Computed values

Compound	Space group	Method	Calculated onset above band gap [eV]	Onset of direct absorption at 10 per μm [eV]	Direct absorption at 589 nm [per μm]	Efficiency of an ideal solar cell 0.5 μm thick by direct absorption [%]
TlRuBrCl6	P1	r2SCAN+rVV10 shifted to the HSE06 gap	0.06	1.71	0.80	26.7
double perovskite Sr2ScOsO6	-	r2SCAN shifted to the HSE06 gap	0.96	2.88	0.00	6.9